DFT results

compound; case; functional; remark; result
SiH₂I₂/CoSi₂(111) (Si-terminated); -; optB88-vdW//rev-vdW-DF2; the same calculation in rev-vdW-DF2 missed its lab check; "adsorption energy (negative values indicate binding) -0.63 eV; ΔE_form with HI, SiH₄ and H₂ gases as the energy reference -2.00 eV"
atomic oxygen on the bare GaAs(110) surface; areal density of adsorbates: 0.74 nm⁻²; HSE06-D3//r²SCAN+rVV10; "the same calculation in r2SCAN+rVV10 missed its lab check; a bond of the surface opens"; "E_ads (negative for stable adsorption) -4.15 eV; adsorption energy with respect to 1/2 O₂(g) -1.43 eV"
CH₄ on amorphous SiO₂ with fluorine at 4.1 per nm²; coverage 0.69 × 10¹⁴ cm⁻², molecular state; ωB97M-V//r²SCAN+rVV10; "not checked against measurements; one small patch, and a learned potential made the glass; the surface is metastable, as it has a lower form"; E_ads (negative for stable adsorption) -0.22 eV
InMe3 adsorbed on β-Si3N4(0001) with 6.0 F and 6.0 NH per nm²; coverage 0.67 × 10¹⁴ cm⁻², molecular state; r²SCAN+rVV10; not checked against measurements; E_ads (negative for stable adsorption) -0.59 eV